[PBE] Cd₂STe in P4̄m2: hole conductivity effective mass (directional harmonic mean) = 0.159 m_0
[LDA] clinopyroxene calcium magnesium disilicate, -2% (001) biaxial strain: hole conductivity effective mass (directional harmonic mean) = 3.122 m_0, energy relative to the unstrained structure = 7.657 meV per atom, average in-plane normal stress (+ tensile, − compressive) = -5.595 GPa
[PBEsol] VPO5 in C2/c (remark: doubtful): hole conductivity effective mass (directional harmonic mean) = 2.637 m_0
[PBEsol] yttrium monoaluminate (YAlO₃) in Imma, uniaxial [100] strain of -0.75%: hole conductivity effective mass (directional harmonic mean) = 0.963 m_0, energy relative to the unstrained structure = 0.669 meV per atom, axial stress under uniaxial loading (tensile positive) = -2.600 GPa
[PBE+D3(BJ)] BaCa3O4 in C2/m: hole conductivity effective mass (directional harmonic mean) = 0.958 m_0
[PBE] Cs₄WTeO₆ in P3, sheared by +6.75% between the [11̄00] and [112̄0] axes (remark: doubtful): hole conductivity effective mass (directional harmonic mean) = 1.279 m_0
[PBEsol] Cd₁₀SSe₈Te in Cm (remark: doubtful: the gap is so narrow that the bands may be inverted): hole conductivity effective mass (directional harmonic mean) = 0.141 m_0
[r²SCAN] cubic trisilicon tetranitride (remark: doubtful): hole conductivity effective mass (directional harmonic mean) = 0.755 m_0